With r2SCAN+rVV10, we obtain for HgScBr3 (R-3) a density of states effective mass for electrons of 9.1 m₀, a conduction band effective density of states N_c at 300 K of 6.9e+20 per cm³, an energy separation between the two lowest conduction bands of 0.01 eV, a m_h* of 0.93 m₀, a hole DOS effective mass of 1.3 m₀ and a N_v at 300 K of 3.9e+19 per cm³.

Calculations on Cs2KPu3O12 (R-3m) with r2SCAN+U yield a cell volume per atom of 18.5 Å³ per atom.

With r2SCAN+U, we obtain for Tl4MgNi4O12 (P1) a zz component of the Mg electric-field-gradient tensor in its principal axis system of -2.81 ×10²¹ V/m², an asymmetry parameter of the electric field gradient at Mg of 0.48, a magnitude of e²qQ/h at the Mg site of 13.5 MHz and a highest nuclear quadrupole resonance frequency of magnesium of 3.89 MHz.

With r2SCAN, we obtain for CaIrVO6 (C2/c) a rate of change of the band gap with pressure of -9.1 meV/GPa, a calculated derivative of the band gap with respect to ln V of 1.01 eV, a calculated volume deformation potential of the minimum direct band gap of 0.74 eV, a d ln M/d ln V of 0.13 and a K of 111 GPa.

Calculations on BiMoO4F (C2/m) with r2SCAN yield a K_0 of 46 GPa.

Calculations on Ba3O2 (I4_1md) with r2SCAN+rVV10 yield a nearest-neighbour Ba–O distance of 2.52 Å.

Calculations on Ca3Pd9AuB2 (P-3m1) with r2SCAN yield a CIELAB lightness of 81, a redness (a*) of 0.00, a b* of 3 and a CIE 1976 a,b chroma of 3.

Calculations on Cs2NpF7 (C2/c) with r2SCAN+U yield a depth of the other spin channel's band edge below the valence band maximum of 1.12 eV and a conduction band edge splitting ΔE_c between spin channels of 0.84 eV.

Calculations on Mg2Zr2Ag (I4/mmm) with r2SCAN yield a cell volume per atom of 21.1 Å³ per atom.

Calculations on Ba4InGe (P-1) with r2SCAN yield an electron spin polarisation at ε_F of 92 %.

Calculations on tetragonal Nb4N3 with r2SCAN yield an imaginary part of the dielectric constant due to interband transitions at 0.5 eV of 24, an imaginary part of the dielectric constant due to interband transitions at 0.75 eV of 34, an imaginary part of the dielectric constant due to interband transitions at 1 eV of 28, an imaginary part of the dielectric constant due to interband transitions at 1.25 eV of 32, an imaginary part of the dielectric constant due to interband transitions at 1.5 eV of 40 and an imaginary part of the dielectric constant due to interband transitions at 2 eV of 28.

With r2SCAN, we obtain for CoPtGeAs (P3m1) a plasma energy ħω_p of 5.19 eV, an RMS Fermi velocity of 5.87 ×10⁵ m/s, an interconnect figure of merit ρλ of 11.3 ×10⁻¹⁶ Ω m², an ω_p,min of 4.21 eV, a largest principal plasma frequency of 5.61 eV and a ρ_0λ along the best axis of 9.68 ×10⁻¹⁶ Ω m².

With r2SCAN, we obtain for TbAc2InO6 (P2_1/c) an electron effective mass along [010] of 0.36 m₀, a m_n* at 11° to the bc-plane normal of 0.37 m₀ and an electron effective mass at 11° from the c axis of 0.38 m₀.

With r2SCAN, we obtain for La2CuZn3Ga4 (P-4m2) a number of 5d electrons per lanthanum atom in filled states of 2.4, a lanthanum 5d band centre (filled states only, Fermi level at zero) of -2.21 eV, a number of 4f electrons per lanthanum atom in filled states of 0.2, a lanthanum 4f band centre (filled states only, Fermi level at zero) of -1.61 eV, a number of 3d electrons per copper atom in filled states of 9.7 and a copper 3d band centre (filled states only, Fermi level at zero) of -3.03 eV.

Calculations on Rh3PdGa2 (Pmc2_1) with r2SCAN yield a cell volume per atom of 13.9 Å³ per atom.

With r2SCAN, we obtain for La2AuIn3 (Pmm2) an elastic stiffness C44 of 41.3 GPa, an elastic stiffness C55 of 39.6 GPa and an elastic stiffness C66 of 40.7 GPa.

With r2SCAN, we obtain for Y2Rh2Cu (Immm) a N(E_F) of 0.52 per eV per atom.

With r2SCAN+U, we obtain for CsSrCrO4 (P2_1/m) a nearest-neighbour Cr–O distance of 1.70 Å, a nearest-neighbour Sr–O distance of 2.51 Å and a nearest-neighbour Cs–O distance of 3.13 Å.

With HSE06, we obtain for TlYP2S6 (P2_1) a calculated smallest direct band-gap energy E_g,dir of 3.23 eV, a calculated electronic band gap E_g with SOC included of 2.96 eV and a calculated minimum direct band gap with spin-orbit coupling of 3.11 eV.

With r2SCAN, we obtain for Mg2InOsO6 (R3) a m_e* of 2.20 m₀.

Calculations on KNaCuP2O7 (P21/c) with r2SCAN+U yield a magnitude of e²qQ/h at the Na site of 1.44 MHz, a highest nuclear quadrupole resonance frequency of sodium of 0.738 MHz, a zz component of the Cu electric-field-gradient tensor in its principal axis system of -16.8 ×10²¹ V/m², an asymmetry parameter of the electric field gradient at Cu of 0.37, a magnitude of e²qQ/h at the Cu site of 89.2 MHz and a highest nuclear quadrupole resonance frequency of copper of 45.6 MHz.

With r2SCAN, we obtain for AcRhF7 (P2_1) a number of 4d electrons per rhodium atom in filled states of 6.6, a barycentre of the filled part of the Rh 4d band referenced to the valence band edge E_v of -3.30 eV, a number of 6d electrons per actinium atom in filled states of 0.8, a barycentre of the filled part of the Ac 6d band referenced to the valence band edge E_v of -4.03 eV, a number of 5f electrons per actinium atom in filled states of 0.3 and a barycentre of the filled part of the Ac 5f band referenced to the valence band edge E_v of -3.49 eV.

With r2SCAN+U, we obtain for Ca2MnPaO6 (P21/c) a cell volume per atom of 13.3 Å³ per atom.

With r2SCAN+U, we obtain for ferric phosphate (FePO4) (C222_1) a total magnetic moment per atom of 0.00 μB/atom.